Computed values

orthorhombic BeSiN2 in Pna21, Nb_Si, 1 out of 8 by SevenNet-0 (machine-learned potential) => substitution energy 2.29 eV
BaNiF6, (11-20) film, about 11 Å thick by HSE12 => calculated smallest direct gap 4.354 eV
Ta5Nb3Ru in Imm2 by BEEF-vdW => density of states within about 0.4 eV of the Fermi level 1.030 states/eV per atom
CaCo4Sn6 (0 0 1) surface in I-42m, slab thickness = 9.3 Å by r²SCAN+rVV10 => density of states within about 0.2 eV of the Fermi level 0.411 states/eV per atom
ZrTa2 in Fd-3m, neutral H interstitial, 24-atom cell by N12 => density of states within about 0.4 eV of the Fermi level 1.641 states/eV per atom
ScHfIrPd in F-43m, Hf_Pd[0], 32-atom simulation cell, with respect to the elemental phases by PET-MAD-S 1.6 (machine-learned potential) => formation energy 2.12 eV
TaMoSe4, Sb_Se (next to 3 Ta) in a sheet, 1 out of 24 by PBEsol => work function 5.24 eV
MnCo5Ga6 in Immm by r²SCAN => lattice constant a 4.061 Å, lattice constant b 5.843 Å, lattice constant c 12.21 Å, density 8.806 g/cm³, mean distance to the nearest neighbour 2.468 Å, shortest distance between two atoms 2.442 Å
Rb2K2BeAs2, (11-20) thin film, approximately 8 Å thick, indexed in the ordered unit cell, with Mg on the outermost Be sites by HSE06 => calculated band gap 0.79 eV
NbMn2S6, free-standing 2D crystal by HSE06 => density of states within about 0.4 eV of the Fermi level 0.199 states/eV per atom, spin polarisation near the Fermi level 86.51 %, largest spin moment on one atom 3.634 μB
Ga2AlAs3 in P21, Ga_Al[0], 72-atom simulation cell, with respect to the elemental phases by PBEsol => formation energy 0.23 eV
BaMoO3 in P63/mmc, V_Ba[0] (site 1 of 2), supercell of 40 atoms by r²SCAN => density of states within about 0.4 eV of the Fermi level 0.376 states/eV per atom
FrLuS2, (11-20) thin film, approximately 8 Å thick, indexed in the ordered unit cell, with K on the outermost Fr sites by PBEsol => mean distance to the nearest neighbour 2.762 Å, height between the outermost atoms 6.143 Å, distance from a replaced site to the nearest atom of the rest of the film 3.475 Å
GdV2O4 in I41/amd, La substituting for Gd, 1 in 4 by PBEsol (remark: not the ground state) => substitution energy 0.47 eV
PbNbO3 in Pm-3m, neutral O vacancy, 40-atom cell, from the pure elements by MACE-MPA-0 (machine-learned potential) => formation energy 3.78 eV
In2GaN3 in R3, V_In[0] (site 1 of 2), 24-atom simulation cell, with respect to the elemental phases by r²SCAN-L (remark: doubtful: it includes the strain energy of another functional's geometry) => formation energy 5.58 eV